Calculated properties

r2SCAN+D3(BJ) run on monoclinic C20H12I2N4O4 (space group Cc) finished: formation energy = -0.15 eV per atom
r²SCAN run on rhombohedral CaTiBr6 (space group R-3) finished: median of the optical transition energies = 4.601 eV